Simulation summary

transition-state theory on ωB97M-V//PBE0-D3(BJ) run on gas-phase reaction MoCpMe(CO)3 + NH3 → MoMe(NH2)(CO)3 + CpH (remark: not checked against measurements; the barrier from the reactants' complex may be much higher) finished: base-10 logarithm of the per-molecule reaction rate in s⁻¹ at 200 °C and p(co-reactant) = 100 Pa = -22.1, base-10 logarithm of the per-molecule reaction rate in s⁻¹ at 300 °C and p(co-reactant) = 100 Pa = -17.7, base-10 logarithm of the per-molecule reaction rate in s⁻¹ at 400 °C and p(co-reactant) = 100 Pa = -14.7
transition-state theory on ωB97M-V//PBE0-D3(BJ) run on gas-phase reaction SnEt4 + NH3 → SnEt3(NH2) + C2H6 (remark: not checked against measurements; the barrier from the reactants' complex may be much higher) finished: base-10 logarithm of the per-molecule reaction rate in s⁻¹ at 200 °C and p(co-reactant) = 100 Pa = -16.4, base-10 logarithm of the per-molecule reaction rate in s⁻¹ at 300 °C and p(co-reactant) = 100 Pa = -13.0, base-10 logarithm of the per-molecule reaction rate in s⁻¹ at 400 °C and p(co-reactant) = 100 Pa = -10.6
transition-state theory on PBE0-D3(BJ) run on the gas-phase reaction Ir(Me-amd)(chd) + H2 → IrH(chd) + HMe-amd, Me-amd: N,N'-dimethylacetamidinato, chd: 1,3-cyclohexadiene (remark: not checked against measurements; the saddle lies below the separated products; oxidative addition wasn't searched) finished: base-10 logarithm of the per-molecule reaction rate in s⁻¹ at 200 °C and p(co-reactant) = 100 Pa = -4.5, base-10 logarithm of the per-molecule reaction rate in s⁻¹ at 300 °C and p(co-reactant) = 100 Pa = -1.9, base-10 logarithm of the per-molecule reaction rate in s⁻¹ at 400 °C and p(co-reactant) = 100 Pa = 0.0
transition-state theory on CCSD(T)//PBE0-D3(BJ) run on gas-phase reaction Si(nPr)(OMe)3 + H2O → Si(OH)(OMe)3 + C3H8 (remark: not checked against measurements; the barrier from the reactants' complex may be much higher) finished: base-10 logarithm of the per-molecule reaction rate in s⁻¹ at 200 °C and p(co-reactant) = 100 Pa = -18.3, base-10 logarithm of the per-molecule reaction rate in s⁻¹ at 300 °C and p(co-reactant) = 100 Pa = -14.9, base-10 logarithm of the per-molecule reaction rate in s⁻¹ at 400 °C and p(co-reactant) = 100 Pa = -12.4
transition-state theory on CCSD(T)//PBE0-D3(BJ) run on the gas-phase reaction AsH2(tBu) + H2O → AsH(tBu)(OH) + H2 (remark: not checked against measurements; the barrier from the reactants' complex may be much higher) finished: base-10 logarithm of the per-molecule reaction rate in s⁻¹ at 200 °C and p(co-reactant) = 100 Pa = -24.5, base-10 logarithm of the per-molecule reaction rate in s⁻¹ at 300 °C and p(co-reactant) = 100 Pa = -19.8, base-10 logarithm of the per-molecule reaction rate in s⁻¹ at 400 °C and p(co-reactant) = 100 Pa = -16.5
transition-state theory on PBE0-D3(BJ) run on the gas-phase reaction Hf(NEtMe)4 + HF → HfF(NEtMe)3 + HNEtMe (remark: not checked against measurements; the reactants first form a complex; a lower saddle may have been missed; the barrier from the reactants' complex may be much higher) finished: base-10 logarithm of the per-molecule reaction rate in s⁻¹ at 300 °C and p(co-reactant) = 100 Pa = 6.6, base-10 logarithm of the per-molecule reaction rate in s⁻¹ at 400 °C and p(co-reactant) = 100 Pa = 5.9
transition-state theory on ωB97M(2)//PBE0-D3(BJ) run on gas-phase reaction TaEt5 + NH3 → TaEt4(NH2) + C2H6 (remark: not checked against measurements; the barrier from the reactants' complex may be much higher) finished: base-10 logarithm of the per-molecule reaction rate in s⁻¹ at 200 °C and p(co-reactant) = 100 Pa = -2.6, base-10 logarithm of the per-molecule reaction rate in s⁻¹ at 300 °C and p(co-reactant) = 100 Pa = -1.7, base-10 logarithm of the per-molecule reaction rate in s⁻¹ at 400 °C and p(co-reactant) = 100 Pa = -1.1
transition-state theory on PBE0-D3(BJ) run on gas-phase reaction Ta(NtBu)(NEt2)3 + H2O → Ta(NtBu)(NEt2)2(OH) + HNEt2 (remark: not checked against measurements; the reactants first form a complex; the barrier from the reactants' complex may be much higher) finished: base-10 logarithm of the per-molecule reaction rate in s⁻¹ at 200 °C and p(co-reactant) = 100 Pa = 2.1, base-10 logarithm of the per-molecule reaction rate in s⁻¹ at 300 °C and p(co-reactant) = 100 Pa = 2.0, base-10 logarithm of the per-molecule reaction rate in s⁻¹ at 400 °C and p(co-reactant) = 100 Pa = 2.0